First-principles data

rev-vdW-DF2 run on COOH adsorbed on Al/Sc-terminated Al3Sc(111) finished: shortest interfacial O–Al bond, adsorbate O to surface Al = 1.92 Å, shortest interfacial O–Sc bond, adsorbate O to surface Sc = 2.31 Å, shortest interfacial C–Al bond, adsorbate C to surface Al = 2.00 Å, shortest interfacial C–Sc bond, adsorbate C to surface Sc = 2.57 Å, longest intra-adsorbate O-C bond length = 1.35 Å, d(O–H) in the adsorbate = 0.98 Å
RPBE//r2SCAN+rVV10 run on otherwise H-covered Si(001)-2×1, with one Ga atom in the nearest like top site that isn't bonded to the site, reaction Ge2H6(g) → GeH3* + GeH3* (dissociative adsorption) at the two atoms of one dimer (bare Si and bare Si), no H on Ga, 2.36 nm² cell (remark: not checked against measurements) finished: adsorption energy before reaction (negative if bound) = 0.08 eV, reaction energy with the separated reactants as the zero of energy, to the product = -1.88 eV
DFT-r2SCAN run on amorphous InGaZnO₄ quenched at 3 K/ps, O atom (bonded to 3 In and 1 Ga; 3.81 Å from the defect) at an O vacancy (charge +2; the missing O was bonded to 2 In, 1 Ga and 1 Zn; nearest metals Zn at 2.0 Å, In at 2.4 Å, Ga at 2.6 Å, In at 2.8 Å and Zn at 3.2 Å) (remark: such values missed their lab check; a learned potential made the glass) finished: nuclear quadrupole coupling constant C_Q of ¹⁷O = 2.34 MHz, quadrupolar asymmetry parameter ηQ = 0.57
DFT (LDA) run on wurtzite GaN with In on 33.3% of the cation sites, (0001) film at +2% biaxial strain, one quasi-random Ga32In16N48 cell, single domain (remark: not checked against measurements) finished: piezoelectric coefficient e33 = 1.25 C/m², piezoelectric coefficient e31 = -0.35 C/m², piezoelectric coefficient e15 = -0.27 C/m², e31,f = -0.74 C/m²
optB88-vdW//rev-vdW-DF2 run on the reaction CH3C(CH2)(CH3)N* → CH3C(CH3)N* + CH2* on Mo(321) (remark: the same calculation in rev-vdW-DF2 missed its lab check) finished: forward activation barrier from the adsorbed reactant = 0.92 eV
DFT-r2SCAN run on cubic scandia [Ia-3], diffusion of O-site C via O vacancies, path: the lowest for long-range travel, charge 0 (remark: a rival form or path lies close; not checked against measurements) finished: activation volume for migration (positive when the barrier increases with pressure) = 11.7 Å³, lowest slope of migration energy vs. tensile biaxial strain in the (001) plane among hop orientations = -256 meV/%, rate of change of the diffusion barrier with equibiaxial tensile strain in the (001) plane, highest value over orientations = -88 meV/%, minimum strain derivative of the migration barrier over orientations, uniaxial stress along [110] (tensile strain positive) = -144 meV/%, max. dE_m/dε over orientations (uniaxial stress ∥ [110], tensile ε > 0) = -10 meV/%
LDA on r2SCAN+rVV10 geometries run on a free-standing (101) film of 6 cation layers cut from tetragonal (P42/nmc) Hf0.5Zr0.5O2, indexed on a 3.6 × 3.6 × 5.2 Å cell, Hf and Zr in alternate planes, bare, doped with 2 N for O and 1 O vacancy per 45 Å² cell, dopants in the second cation layer (remark: the same calculation in r2SCAN+rVV10 missed its lab check; the doped film is only metastable; the doped film is only metastable with the dopants in the middle) finished: dopant segregation energy with respect to the film centre (negative if favourable) = -0.565 eV per N
harmonic transition-state theory on optB88-vdW//rev-vdW-DF2 run on elementary step IrF₆* + AlCl₃* → IrF₅* + AlCl₃F* on Al/Ir-terminated IrAl(110) (remark: the same calculation in rev-vdW-DF2 missed its lab check on barriers; only an estimate, as no saddle converged) finished: log₁₀(k_−1/s⁻¹), reverse step, per site with θ = 1 for each reacting adsorbate, T = 300 °C = -14.7
ωB97M-V//ωB97X-D3(BJ) run on gas-phase reaction COS⁻ → CO + S⁻ (remark: not checked against measurements; the ion is at best metastable) finished: ΔE of dissociation at 0 K = 1.04 eV
r2SCAN on r2SCAN+rVV10 geometries run on Mg-on-Ti substitution at the (101) wall between head-to-tail 90° domains in tetragonal PbTiO₃, net defect charge -2, site x = 0.5, y = 0.5, z = 0.5 in the nonpolar parent's cell, 89 Å² of domain boundary per defect (remark: not checked against measurements; the periodic cell distorts the wall's potential step; uncorrected for its images' field, which can attract the wall; a lower bound) finished: maximum cumulative energy rise as the domain wall passes the defect, easier direction = 0.202 eV, overall energy barrier for the domain wall to pass the defect, harder direction = 0.203 eV
HSE06 ΔSCF on r2SCAN+rVV10 geometries run on F-terminated amorphous Al₂O₃ (7.2 F nm⁻²), surface O atom (bonded to 2 Al, and to Hf of the adsorbate; 1.7 Å below the adsorbate-free surface's top heavy atom) beside reacted HfCl4 (split into Cl3Hf (on F and O) and Cl (on Al)), at a coverage of 0.90/nm² (remark: its lab check passed, but had no case like this; one small patch, and a learned potential made the glass; the surface is metastable, as it has a lower form; other products may be lower) finished: O 1s BE (vs. E_vac of the adsorbate-free surface, one-point calibration to experiment) = 537.95 eV, O 1s chemical shift referenced to the substrate's own O 1s line = 0.23 eV
RPBE//rev-vdW-DF2 run on reaction Ru(tmm)(CO)2* → Ru(tmm)(CO)* + CO* on Ru(0001), tmm: trimethylenemethane (remark: the barrier may be too low, as DFT didn't follow the whole path) finished: forward activation barrier from the adsorbed reactant = 0.42 eV
DFT (LDA) run on manganese-doped ZrO₂ in the polar Pca2_1 phase, Mn on 9.38% of cation sites with compensating V_O on 4.69% of O sites, unstressed, one Zr₂₉Mn₃O₆₁ SQS, uniform polarization inversion, polar → tetragonal → reversed polar (remark: not checked against measurements; a more distorted form of the stress-free polar phase is lower; probably an upper bound; an electronic state is unsure; the tetragonal structure is no minimum here, so the path may pass by others) finished: switching barrier Eb = 10.2 meV per formula unit
ωB97M-V/SMD//B3LYP-D4 run on second transition state in the aqueous cleavage of the Ga-P bond of Ga(OH)2(H2O)-PH2 (a cluster model of GaP) by acid hydrolysis with H3O⁺, 1 further explicit water, etchant at 1 mol/L, hydrolysis; at this point: Ga-P breaks finished: WBI(Ga–P_leaving) = 0.06, IAO partial charge of the central Ga = 1.43 e, leaving-phosphorus IAO charge = 0.05 e
PBEsol on r2SCAN geometries run on TaSi₂ (tantalum disilicide) [P6₂22], gold impurity atoms dissolved, Δμi ≤ 0 and vacancy E_f ≥ 0 as the only bounds on the rich limits, no limits from other compounds (remark: not checked against measurements) finished: equilibrium Ea for interstitial diffusion from the ground-state site, Ta-rich = 5.11 eV, equilibrium Ea for interstitial diffusion from the ground-state site, Si-rich = 4.24 eV
DFT (LDA) run on perovskite SrTiO₃ supercell of 8 formula units with 1 Ti replaced by In and another 1 by Ta, stress-free monoclinic Cm phase, most stable ordering found, pseudocubic frame with a ≤ b ≤ c (remark: the same calculation in r2SCAN+rVV10 missed its lab check; functionals give different space groups; the cell is polar, so this may be a frozen ferroelectric's response; omits the quantum motion that keeps real SrTiO3 non-polar) finished: wavenumber of the soft transverse optical phonon polarised along a = 144 1/cm, polar soft-mode frequency ωSM along b = 32 1/cm, soft-mode frequency ωs in the c direction = 32 1/cm, proportion of the ionic dielectric response along a arising from the soft phonon = 0.21, soft-mode fraction of the ionic dielectric constant along b = 0.58, soft-mode fraction of the ionic dielectric tensor component ε_ion,cc = 0.58